Calculations on Be3 Cd1 Te6 Zn2 in No. 156 with DFT-r2SCAN yield a volume of 26.6 Å³ per atom.
With DFT-PBEsol, we obtain for Au1 Cu2 S4 Sb1 in No. 121 a formation energy of -0.15 eV per atom.
Calculations on Mg4 Sb1 Sn1 in No. 123 with DFT-HSE06 (remark: doubtful) yield a density of states within about 0.2 eV of the Fermi level of 0.390 states/eV per atom.
Calculations on Be4 Cd1 Se8 Zn3 in No. 1 with DFT-r2SCAN yield a density of 4.970 g/cm³, a mean distance to the nearest neighbour of 2.301 Å, a lattice constant a of 6.342 Å, a lattice constant b of 6.640 Å, a lattice constant c of 7.747 Å and a mean distance from Zn to its 4 nearest neighbours of 2.461 Å.
Calculations on Si3CSn2 in Imm2 with rVV10 (remark: doubtful: it includes the strain energy of another functional's geometry) yield a formation energy of 0.51 eV per atom.
Calculations on Ga1 Li2 O4 V1 in No. 82 with HSEsol yield an elastic constant C44 of 66.78 GPa, a largest spin moment on one atom of 1.575 μB, a Poisson's ratio (Hill average) of 0.316, a longitudinal speed of sound in a polycrystal of 6.219 km/s, a transverse speed of sound in a polycrystal of 3.223 km/s and an elastic Debye temperature of 485.8 K.
Calculations on ZrTaAg in P4/nmm with DFT-r2SCAN yield a volume of 19.2 Å³ per atom.
With DFT-HSE06, we obtain for Al1 Cr2 Mn3 in No. 123 (at 5 GPa) a computed band gap of 0.00 eV.
Calculations on Au2 Pt3 in No. 166 (+1.5% shear strain between [11-20] and [0001]) with DFT-r2SCAN (remark: without LO-TO splitting) yield a highest zone-center phonon of 167 cm⁻¹.
Calculations on Co2 Sn2 Sr1 in No. 139 with SevenNet-0 (machine-learned potential) (remark: doubtful: it relaxed to a cell whose proportions differ from the given one's by over 8%) yield a lowest optical phonon at the zone centre (negative if imaginary) of -35.11 cm⁻¹.
Calculations on SnGe2S6 in Fdd2 with GW (G0W0@PBEsol) yield a computed smallest direct gap of 3.740 eV.
With DFT-r2SCAN, we obtain for Ge1 N4 Si1 Sr2 in No. 82 (on the lattice of Ca2GeSiN4) (remark: without LO-TO splitting) a highest zone-center phonon of 953 cm⁻¹.
With DFT-PBEsol, we obtain for Sn3Ge3SiC in Pm (remark: doubtful: this method may have relaxed the cell to another structure than the given one) a volume of 23.4 Å³ per atom.
With BLYP, we obtain for Ag4 Pd1 Sr1 in No. 216 a volume of 22.4 Å³ per atom.
With DFT (LDA), we obtain for N2 Nb1 Ta1 in No. 157 (remark: doubtful) a density of states within about 0.4 eV of the Fermi level of 0.126 states/eV per atom.
Calculations on ScSn2TaO6 in Amm2 with DFT (LDA) yield a volume of 13.2 Å³ per atom.